According to rVV10, a free-standing 2D crystal of TaMn₂S₆ (C2/m) (1 layer) (remark: doubtful: the k-mesh, or the interpolation on it, may be too coarse) has a net magnetic moment μ of 0.58 μB/atom.
At the PBEsol level, TiGa₃O₆ (R3) shows a net magnetic moment μ of 0.09 μB/atom.
According to r2SCAN, a KHoS₂(112̄0) slab (R3̄m) (4.0 Å film) (remark: not the ground state) has a net magnetic moment μ of 1.00 μB/atom.
At the BEEF-vdW level, FeRh4ZnSnPb (I-4m2) shows a net magnetic moment μ of 0.49 μB/atom.
According to PBEsol, a Pd₃NiZn₂(010) slab (Cmmm) (12.7 Å film) has a net magnetic moment μ of 0.07 μB/atom.
According to r2SCAN, MnCoPt₂Ni₂ (P2/m) has a net magnetic moment μ of 1.34 μB/atom.
At the PBEsol level, a Fe₅Zn(010) slab (Cmmm) (5.9 Å film) shows a net magnetic moment μ of 2.07 μB/atom.
At the WC level, a NbV₄Fe₅(110) slab (P4/mmm) (5.9 Å film) (remark: doubtful) shows a net magnetic moment μ of 0.14 μB/atom.
According to r2SCAN, a Fe₆Ge₂P(101̄0) slab (P6̄2m) (16.4 Å film) has a net magnetic moment μ of 1.49 μB/atom.
According to PBEsol+SOC, a CoPt₈(100) slab (I4/mmm) (4.1 Å film) (remark: doubtful) has a net magnetic moment μ of 0.46 μB/atom.
At the r2SCAN level, a MgMnAu₂(110) slab (P4/mmm) (9.1 Å film) shows a net magnetic moment μ of 1.13 μB/atom.
According to HSE06, MnFe₃Ni (R3m) has a net magnetic moment μ of 2.56 μB/atom.
At the LDA level, a (001)-oriented film of MnGaSn (about 12 Å thick, with In for the outermost Sn) shows a net magnetic moment μ of 0.74 μB/atom.
According to SCAN+rVV10, a Fe₂Sb₃(101̄1) slab (R3̄c) (10.4 Å film) has a net magnetic moment μ of 0.78 μB/atom.
According to PBEsol, a VSiSb(100) slab (P4/nmm) (7.0 Å film) has a net magnetic moment μ of 0.24 μB/atom.
According to PBEsol+SOC, a Mg₃MnO₄(100) slab (I4/mmm) (4.3 Å film) (remark: not the ground state) has a net magnetic moment μ of 0.62 μB/atom.
According to HSE06, MnCoSn₄ (I422) has a net magnetic moment μ of 0.78 μB/atom.
According to HSE12s, a Sc₂RuCo(110) slab (Fm3̄m) (4.4 Å film) has a net magnetic moment μ of 0.40 μB/atom.
At the r2SCAN+rVV10 level, a NaCrSe₂(112̄0) slab (R3m) (7.4 Å film) shows a net magnetic moment μ of 0.75 μB/atom.
According to PBEsol, a PdFeOTe(101) slab (P4/nmm) (3.5 Å film) (remark: doubtful: the cells may differ in a second way, such as a distortion that only some of them made, so their differences needn't come from the stated change) has a net magnetic moment μ of 0.86 μB/atom.
At the r2SCAN level, a PbCuF₄(010) slab (C2/m) (11.5 Å film) shows a net magnetic moment μ of 0.08 μB/atom.
At the PBEsol level, a (100) film of TiPdNiAu (about 8 Å thick, with Ag for the outermost Au) shows a net magnetic moment μ of 0.08 μB/atom.
According to r2SCAN, Co₂Ag₂Cu (C2/m) has a net magnetic moment μ of 0.75 μB/atom.
At the r2SCAN+rVV10 level, MnFe₂PdNi₂ (P4/mmm) shows a net magnetic moment μ of 1.94 μB/atom.
At the HISS level, a K₂PuCl₆(001) slab (C2/m) (12.0 Å film) shows a net magnetic moment μ of 0.44 μB/atom.
At the rVV10 level, a free-standing 2D crystal of PVS₄ (C2/m) (2 layers) shows a net magnetic moment μ of 0.04 μB/atom.
At the HSE06 level, a monoclinic TbHO₂(010) slab (3.6 Å film) shows a net magnetic moment μ of 1.50 μB/atom.
According to r2SCAN, HfTiZr₄Ga₄ (P4/m) has a net magnetic moment μ of 0.37 μB/atom.
At the r2SCAN level, PtNi₃ (R3̄m) shows a net magnetic moment μ of 0.72 μB/atom. Experiment gives Ni0.75Pt0.25 (alloy) a saturation moment per atom of 0.44 μB.
According to r2SCAN, a L12 TaCo₃(311) slab (Pm3̄m) (5.4 Å film) has a net magnetic moment μ of 0.74 μB/atom.
According to HISS, the (11-20) surface of NiAgF2 (R-3m) (7.3 Å film) has a net magnetic moment μ of 0.48 μB/atom.
According to r2SCAN, a SmSeO₃Cl(010) slab (Pnma) (7.1 Å film) has a net magnetic moment μ of 0.83 μB/atom.